Simulation summary

Within r2SCAN+rVV10, B3N3H3Br3 (space group Pnma, no. 62) is found to have a nearest neighbours (N–H) of 1.01 Å, a nearest neighbours (B–N) of 1.42 Å and a nearest neighbours (B–Br) of 1.94 Å.
Within r2SCAN + spin-orbit coupling, RbSr2Cr2F11 (space group I4/mmm) is found to have an orbital moments (spins along c, Cr) of -0.024 μB and an orbital moments (spins along a, Cr) of -0.025 μB.